crystal, system, method, remark, "joint adsorption energy of both molecules prior to reaction, with negative values for bound states [eV]", energy of reaction between the separated reactants and the separated products [eV], "reaction energy from the separated reactants to the separated products, at the best site found [eV]", energy of the adsorbed product state with respect to the separated reactants [eV]
α-cristobalite SiO2(101) with 4.9 F atoms per nm², "etch step (*O)2SiF2 + HF(g) + H2O(g) → (*O)SiF3 + *OH + H2O(g) (HF breaking the Si-O back bond, with H2O as the proton's relay; once the site has reacted with 1 HF), lateral cell area of 1.63 nm²", rev-vdW-DF2//r2SCAN+rVV10, not checked against measurements, -0.79, -0.18, -0.46, -0.63